Hg2ZnSe3(11-20) surface (space group P3m1, trigonal), 4.2 Å thick by r²SCAN -> avg. NN distance r_NN 2.487 Å, film thickness t from the outermost nuclear positions 2.743 Å, closest atom–atom distance 2.372 Å
Ca2Pd3(110) surface (space group Cmce, orthorhombic), 4.7 Å thick by r²SCAN -> avg. NN distance r_NN 2.717 Å, film thickness t from the outermost nuclear positions 3.599 Å, closest atom–atom distance 2.584 Å
TiPd(110) surface (space group P4/mmm, tetragonal), 9.9 Å thick by r²SCAN -> avg. NN distance r_NN 2.737 Å, film thickness t from the outermost nuclear positions 8.023 Å, closest atom–atom distance 2.696 Å
InGeTe3 (space group R-3, rhombohedral), nanosheet, 1 monolayer by HSE06+D3 -> avg. NN distance r_NN 2.626 Å, thickness d from the bottommost to the topmost atom 3.794 Å, cell length a 7.122 Å
Lu2S2Te(010) surface (space group Immm, orthorhombic), 10.4 Å thick by HSE06 -> avg. NN distance r_NN 2.680 Å, film thickness t from the outermost nuclear positions 8.930 Å, closest atom–atom distance 2.560 Å
Fe5Ga(010) surface (space group C2/m, monoclinic), 8.0 Å thick by r²SCAN -> avg. NN distance r_NN 2.442 Å, film thickness t from the outermost nuclear positions 6.337 Å, closest atom–atom distance 2.414 Å
Li2PbGeSe4(100) surface (space group I-42m, tetragonal), 10.3 Å thick by HSE06 -> avg. NN distance r_NN 2.496 Å, film thickness t from the outermost nuclear positions 9.843 Å, closest atom–atom distance 2.337 Å
HgGa2Se2(010) surface (space group C2/m, monoclinic), 7.5 Å thick by PBEsol -> avg. NN distance r_NN 2.522 Å, film thickness t from the outermost nuclear positions 5.966 Å, closest atom–atom distance 2.308 Å
Pt8Sb (space group I4/mmm), (110) surface, 11.9 Å film by r²SCAN -> avg. NN distance r_NN 2.739 Å, film thickness t from the outermost nuclear positions 9.830 Å, closest atom–atom distance 2.704 Å
FePd3(11-20) surface (space group R-3m, rhombohedral), 5.4 Å thick by r²SCAN -> avg. NN distance r_NN 2.551 Å, film thickness t from the outermost nuclear positions 4.028 Å, closest atom–atom distance 2.469 Å
BaAgSi(100) surface (space group Immm, orthorhombic), 8.9 Å thick by r²SCAN -> avg. NN distance r_NN 2.756 Å, film thickness t from the outermost nuclear positions 6.615 Å, closest atom–atom distance 2.241 Å
Zr2RuPd (space group P4/mmm), (110) surface, 4.6 Å film by r²SCAN -> avg. NN distance r_NN 2.640 Å, film thickness t from the outermost nuclear positions 2.327 Å, closest atom–atom distance 2.605 Å
FeIrB, (100) film, about 8 Å thick (on the ordered crystal's own axes), with Co for the outermost Fe by PBEsol -> avg. NN distance r_NN 2.047 Å, thickness d from the bottommost to the topmost atom 7.113 Å, minimum distance d_min from a substitution site to any atom in the rest of the slab 2.044 Å
SrAl2As2(11-20) surface (space group P63/mmc, hexagonal), 8.0 Å thick by r²SCAN -> avg. NN distance r_NN 2.534 Å, film thickness t from the outermost nuclear positions 6.244 Å, closest atom–atom distance 2.352 Å
BaAg2Te2(010) surface (space group Pnma, orthorhombic), 9.2 Å thick by PBEsol -> avg. NN distance r_NN 2.858 Å, film thickness t from the outermost nuclear positions 8.001 Å, closest atom–atom distance 2.703 Å
barium silicide (BaSi2) (space group C2/m, monoclinic), (010) surface plane, 8.3 Å thick by PBEsol -> avg. NN distance r_NN 2.642 Å, film thickness t from the outermost nuclear positions 6.657 Å, closest atom–atom distance 2.328 Å